Computed values

Q: What does scalar-relativistic r2SCAN give for an isolated pair of neutral Cs and Lu atoms (lowest electronic state found, positive if the Lu end is positive)?
A: The dipole moment μ at an interatomic distance of 2.6 Å is -4.87 D, the dipole moment μ at an interatomic distance of 2.8 Å is -5.26 D, the dipole moment μ at an interatomic distance of 3 Å is -5.52 D and the dipole moment μ at an interatomic distance of 3.25 Å is -5.87 D.

Q: What does HSE06 on r2SCAN geometries give for a Zn atom (neighbours O at 1.90, 1.97 and 2.01 Å; H at 1.65 Å; nearest metal Ga at 2.89 Å; 1.65 Å from the defect) at interstitial H (charge -1; as H on metal; nearest metals Zn at 1.7 Å, Ga at 1.7 Å, Zn at 2.3 Å, Zn at 2.7 Å and Ga at 3.1 Å) in a-InGaZnO (In:Ga:Zn = 4:1:1) (remark: such values missed their lab check; a learned potential made the glass; usually not the lowest form at this charge)?
A: The ⁶⁷Zn C_Q is -18.8 MHz and the EFG tensor asymmetry is 0.72.

Task: estimate the r2SCAN+rVV10 on rescaled PBEsol geometries result for adsorbed atomic Cl on the (111) surface of Cu (Fm-3m) (unreconstructed, with the B step (close-packed, with a triangular microfacet), on the vicinal (332) surface with terraces 11.7 Å wide, one Cl per 7.6 Å of step) (remark: not checked against measurements).
Answer: step binding energy (most stable step site vs. most stable terrace site, positive if the step is favored) 0.27 eV, ΔE_step per unit step length (Cl, terrace → step) -36 meV/Å, log10 of the step-to-terrace site occupancy ratio (most stable site of each, dilute Boltzmann estimate at 25 °C) 4.6, log10 of the step-to-terrace site occupancy ratio (most stable site of each, dilute Boltzmann estimate at 200 °C) 2.9 and log10 of the step-to-terrace site occupancy ratio (most stable site of each, dilute Boltzmann estimate at 400 °C) 2.1

Task: estimate the B2GP-PLYP-D3(BJ)//ωB97X-D3(BJ) result for the gas-phase dissociation Zn(CH2SiMe3)Cl → Zn(CH2SiMe3) + Cl (remark: not checked against measurements).
Answer: BDE(0 K) 4.61 eV

Q: What does r²SCAN give for an O atom (bonded to 1 In, 1 Ga and 2 Zn; 2.92 Å from the defect) at an O vacancy holding two H (charge +2; as one H on metal and a hydroxyl; the missing O was bonded to 3 In; nearest metals In at 1.8 Å, In at 2.5 Å, In at 2.7 Å, Zn at 3.3 Å and In at 3.5 Å) in a-InGaZnO (In:Ga:Zn = 3:1:1) (remark: such values missed their lab check; a learned potential made the glass)?
A: The ¹⁷O quadrupolar coupling constant C_Q is -3.18 MHz and the EFG tensor asymmetry is 0.19.

Task: estimate the r2SCAN+rVV10 result for methoxo(methyl)bis(methylcyclopentadienyl)hafnium adsorbed on a full inhibitor layer of pyridine (bound by pyridine → C5H4N* + ½ H2; 4.7 per nm²) on W(110) (clean surface) (1.48 nm² cell) (remark: not checked against measurements).
Answer: E_ads of the molecule (negative = bound) -0.71 eV

Task: estimate the ωB97X-D3(BJ) result for gaseous Mo(SiH3O)2Cl2.
Answer: dipole moment 1.97 D

Q: What does r2SCAN-D4//ωB97X-D3(BJ) give for the loss of CO from Fe(CO)3(OH2) to give Fe(CO)2(OH2) in the gas phase (remark: not checked against measurements)?
A: The BDE(0 K) is 1.78 eV.